Task: estimate the r²SCAN result for CdGeAsP (I212121, orthorhombic).
Answer: 4d orbital population per Cd atom (occupied states) 10, occupied Cd 4d band center relative to the valence band maximum -8.55 eV, 4s orbital population per Ge atom (occupied states) 1.3, occupied Ge 4s band center relative to the valence band maximum -9.76 eV, 4p orbital population per Ge atom (occupied states) 2.4 and 4s orbital population per As atom (occupied states) 1.7